Simulation summary

Pt₃NiSi₄ (platinum nickel silicide) (Pm) | WC (remark: doubtful: it includes the strain energy of another functional's geometry) | E_f -0.66 eV atom⁻¹
HgCd4S5 (R3m) | r2SCAN+rVV10 (remark: doubtful: it includes the strain energy of another functional's geometry) | E_f -0.69 eV atom⁻¹
Sr₂Ge (strontium germanide) (P6₃/mmc) | GGA-PBEsol | E_f -0.50 eV atom⁻¹
HfWO₅ (hafnium tungsten oxide) (I4mm) | rSCAN (remark: doubtful: it includes the strain energy of another functional's geometry) | E_f -2.81 eV atom⁻¹
VIrSi (vanadium iridium silicide) (P6̄2m) | GGA-PBE | E_f -0.62 eV atom⁻¹
LiPSe₂ (Cm) | GGA-PBEsol | E_f -0.51 eV atom⁻¹
HfGeSi₂O₈ (Pm) | r2SCAN+D3(BJ)-ATM | E_f -2.74 eV atom⁻¹
Hf₂S₃Te (P3m1) | GGA-PBE (remark: doubtful: it includes the strain energy of another functional's geometry) | E_f -1.37 eV atom⁻¹
NbW (R-3m) | r²SCAN | E_f 0.39 eV atom⁻¹
ZrGeSi (F222) | GGA-PBEsol | E_f -0.64 eV atom⁻¹
Hf₄CSb₄ (I4/mmm) | PBE+rVV10L (remark: doubtful: it includes the strain energy of another functional's geometry) | E_f 0.17 eV atom⁻¹
ZrO₂ (zirconium oxide) (C2/m) | r²SCAN | E_f -3.71 eV atom⁻¹; vs experiment: ZrO2 (monoclinic, P21/c): formation enthalpy = -1094.8 kJ/mol, or -3.7824 eV/atom (298 K)
AuBiSe₂ (gold bismuth selenide) (P3m1) | LDA (remark: doubtful: it includes the strain energy of another functional's geometry) | E_f 0.05 eV atom⁻¹
Nb-Mo compound NbMo (Pm3̄m) | LAK | E_f -0.12 eV atom⁻¹
Pb₂CdI₆ (lead cadmium iodide) (P3m1) | LDA | E_f -0.93 eV atom⁻¹
In₂AlP₂Sb (I4̄m2) | PW91 | E_f -0.26 eV atom⁻¹
ScNbO₄ (scandium niobium oxide) (I4̄m2) | GGA-PBE | E_f -3.00 eV atom⁻¹
Ba₃Hf₂SnO₉ (barium hafnium tin oxide) (P3̄m1) | MACE-MPA-0 (machine-learned potential) | E_f -3.14 eV atom⁻¹
Cd4Sn3Pb (I-42m) | GGA-PBEsol | E_f 0.12 eV atom⁻¹
RuNi₂Si₆ (ruthenium nickel silicide) (I4/mmm) | RPBE | E_f -0.33 eV atom⁻¹
pyrite-type PtP₂ | r²SCAN | E_f -0.79 eV atom⁻¹
Gd₂Fe₂CoSi₉ (gadolinium iron cobalt silicide) (Cmcm) | PBE+U | E_f -0.35 eV atom⁻¹
Mg₂Ga₂O₅ (magnesium gallium oxide) (P2₁/m) | GGA-PBE | E_f -2.23 eV atom⁻¹
V2PtNiSi4 (Pm) | SCAN (remark: doubtful: it includes the strain energy of another functional's geometry) | E_f -0.42 eV atom⁻¹
Li-Ca-Cu compound LiCaCu₄ (Cmmm) | GGA-PBEsol (remark: doubtful: it includes the strain energy of another functional's geometry) | E_f -0.07 eV atom⁻¹
MoReS₄ (molybdenum rhenium sulfide) (R3m) | LDA (remark: doubtful: it includes the strain energy of another functional's geometry) | E_f -0.74 eV atom⁻¹
Hf₂NSe (Pmm2) | GGA-PBE | E_f -1.08 eV atom⁻¹
AlCl₃ (aluminum chloride) (R3̄c) | MACE-MPA-0 (machine-learned potential) | E_f -1.46 eV atom⁻¹; vs experiment: AlCl3 (monoclinic, C2/m): formation enthalpy = -704 kJ/mol (298.15 K)
Y₂InN₃ (yttrium indium nitride) (P3̄m1) | PET-OMat-S (machine-learned potential) | E_f -1.12 eV atom⁻¹
NbPtS₄ (niobium platinum sulfide) (P2/m) | LDA (remark: doubtful: it includes the strain energy of another functional's geometry) | E_f -0.68 eV atom⁻¹
TiCrN₂ (titanium chromium nitride) (P3m1) | GGA-PBE | E_f -0.82 eV atom⁻¹
Pt2NCl (P-4m2) | GGA-PBEsol | E_f 0.29 eV atom⁻¹